DFT results

Within DFT (LDA), As-site Bi (Bi$_{As}$) (site 2 of 3) in InGa$_{6}$As$_{7}$ [#146] (1 in 14) (remark: doubtful: it includes the strain energy of another functional's geometry) is found to have an energy of substitution of 1.03 eV. Within DFT-r2SCAN, MnFe7Pt3Ni3 [P4mm] is found to have a formation energy from the elements of -0.15 eV/atom. CrAlF6 [R-3] was studied in DFT (LDA), where its CBM effective mass equals 2.59 m_e. A neutral vacancy on the O sublattice (V$_{O}$) (site 2 of 3) in SrPbHf$_{2}$O$_{6}$ [#44] (30-atom cell, from the pure elements) was studied in DFT (LDA), where its E$_{f}$ equals 6.48 eV. Within DFT-PBEsol, a neutral La-on-Mn antisite defect (La$_{Mn}$) in LaMnSi [#129] (24-atom cell) is found to have a D(E) averaged from about 0.4 eV below to about 0.4 eV above E$_{F}$ of 0.957 states/eV per atom, a spin polarization near the Fermi level of -16.20 %, a total spin moment m$_{s}$ of the cell of 12.01 μ_B and a largest atomic spin magnetic moment of 2.098 μ_B. A neutral vacancy on the Mg sublattice (V$_{Mg}$) in Ca$_{4}$Mg$_{3}$H$_{14}$ [#157] (63-atom cell) was studied in DFT-r2SCAN, where its calculated widest band gap in the vicinity of the Fermi level equals 3.155 eV and its calculated energy separation between the highest filled and lowest empty states equals 3.155 eV. A neutral vacancy on the Pt sublattice (V$_{Pt}$) (site 3 of 4) in Zr$_{2}$MnPt$_{9}$ [#123] (24-atom cell, from the pure elements) was studied in DFT-r2SCAN, where its E$_{f}$ equals 2.19 eV. Within DFT-r2SCAN, ordered Sn$_{0.6}$Si$_{0.4}$ [#74] is found to have a D(E) averaged from about 0.4 eV below to about 0.4 eV above E$_{F}$ of 0.083 states/eV per atom. A neutral vacancy on the Si sublattice (V$_{Si}$) (site 1 of 3) in PtNi$_{2}$Si$_{3}$ [#160] (24-atom cell, from the pure elements) was studied in N12 (remark: doubtful: it includes the strain energy of another functional's geometry), where its E$_{f}$ equals 2.77 eV. A film with its surfaces parallel to the (110) planes of Ta$_{3}$Nb$_{4}$Rh (about 9 Å thick, with Mo for the outermost Nb) was studied in HISS, where its vacuum work function equals 4.68 eV. Y$_{2}$CoSi$_{2}$(010) surface [#12] (8.2 Å film) was studied in DFT-r2SCAN, where its average nearest-neighbor distance ⟨d$_{NN}$⟩ equals 2.520 Å, its height difference between the highest and lowest nuclei in the film equals 6.344 Å and its min. internuclear distance equals 2.243 Å. Within DFT (LDA), a sheet of Li2PtBr6 [P-31m] (1 layer) (remark: doubtful: it includes the strain energy of another functional's geometry) is found to have a formation energy from the elements of -1.15 eV/atom. Within PET-MAD-S 1.6 (machine-learned potential), a neutral Zr-on-Nb antisite defect (Zr$_{Nb}$) in Zr$_{4}$NbN$_{4}$ [#87] (36-atom cell, from the pure elements) is found to have an E$_{f}$ of -0.99 eV. Within r2SCAN+rVV10, CoIrPt$_{4}$Al$_{8}$ [#12] is found to have a D(E) averaged from about 0.4 eV below to about 0.4 eV above E$_{F}$ of 0.173 states/eV per atom. Within DFT-PBEsol, a neutral Ge vacancy in Mn2CuGe [P4/mmm] (32-atom cell) is found to have a D(E) averaged from about 0.4 eV below to about 0.4 eV above E$_{F}$ of 0.774 states/eV per atom, a spin polarization near the Fermi level of -13.29 % and a largest atomic spin magnetic moment of 2.717 μ_B. Ag substituting for Pd in TiPt9Pd2 [P4/mmm] (1 in 4) was studied in DFT-PBEsol, where its energy of substitution equals 0.22 eV. Within DFT-PBEsol, Y$_{2}$HfN$_{3}$ [#139] is found to have a D(E) averaged from about 0.2 eV below to about 0.2 eV above E$_{F}$ of 0.181 states/eV per atom, a polycrystalline shear modulus in the Voigt-Reuss-Hill approximation of 147.5 GPa, a Young's modulus (Voigt–Reuss–Hill average) of 355.3 GPa, an elastic stiffness coefficient c$_{11}$ of 386.0 GPa, an elastic stiffness coefficient c$_{12}$ of 128.4 GPa and an elastic stiffness coefficient c$_{13}$ of 86.09 GPa. Within PBEsol+D3(BJ), As-site Se (Se$_{As}$) in AgIn$_{2}$AsS$_{2}$ [#119] (1 in 5) (remark: doubtful: it includes the strain energy of another functional's geometry) is found to have an energy of substitution of -0.05 eV. Within DFT-r2SCAN, a neutral vacancy on the Cu sublattice (V$_{Cu}$) (site 1 of 2) in AuCu$_{6}$In [#187] (24-atom cell) is found to have an avg. 1NN radial relaxation around the defect (+ outward, − inward) of -0.015 Å and a maximum change in position of a host atom of 0.197 Å. Within LAK, GaAl$_{7}$As$_{4}$Sb$_{4}$ [#146] is found to have a calculated widest band gap in the vicinity of the Fermi level of 0.590 eV and a calculated energy separation between the highest filled and lowest empty states of 0.590 eV. Within PBE0, Hf-site La (La$_{Hf}$) (site 3 of 3) in ordered Hf$_{0.75}$Ti$_{0.25}$O$_{2}$ [#6] (1 in 12) is found to have a calculated energy separation between the highest filled and lowest empty states of 2.802 eV, a total spin moment m$_{s}$ of the cell of 1 μ_B and a largest atomic spin magnetic moment of 0.559 μ_B. The (11-20) surface of IrRhNi2Al4 [R-3m] (10.4 Å film) was studied in vdW-DF2, where its vacuum work function equals 5.04 eV. YNiF$_{5}$ [#15] was studied in DFT-HSE06 (remark: not the ground state), where its calculated band gap E$_{g}$ equals 6.03 eV. Ru-site Pd (Pd$_{Ru}$) in LaRu$_{2}$Ga$_{2}$ [#139] (1 in 10) was studied in PET-MAD-S 1.6 (machine-learned potential), where its energy of substitution equals -1.29 eV. InAl$_{5}$N$_{4}$P$_{2}$ [#8] was studied in DFT-r2SCAN, where its D(E) averaged from about 0.4 eV below to about 0.4 eV above E$_{F}$ equals 0.032 states/eV per atom. Within DFT (LDA), the (001) surface of LiCl [P42/mnm] (11.8 Å film) (remark: doubtful: it includes the strain energy of another functional's geometry) is found to have a surface energy γ of 0.31 J/m2. NbMo15 [Pm-3m] was studied in r2SCAN+D3(BJ)-ATM, where its D(E) averaged from about 0.4 eV below to about 0.4 eV above E$_{F}$ equals 0.557 states/eV per atom. Within SevenNet-0 (machine-learned potential), GdNiAl [#189] is found to have an average volume per atom of 18.6 Å^3/atom. In$_{3}$Ge [#139] was studied in DFT-PBEsol, where its D(E) averaged from about 0.4 eV below to about 0.4 eV above E$_{F}$ equals 0.432 states/eV per atom. MgZn$_{2}$O$_{3}$ [#164] was studied in DFT-r2SCAN, where its lattice parameter a equals 3.004 Å and its c equals 14.71 Å. Within PET-OMat-S (machine-learned potential), Pb substituting for Ag in Sr3CaAg4 [P4/mmm] (1 in 16) is found to have an energy of substitution of -0.72 eV. Ir substituting for Pt (next to 6 Pd and 6 Pt) in YPt2Pd3 [C2/m] (1 in 12) was studied in r2SCAN+SOC (remark: doubtful: it includes the strain energy of another functional's geometry), where its energy of substitution equals 0.42 eV.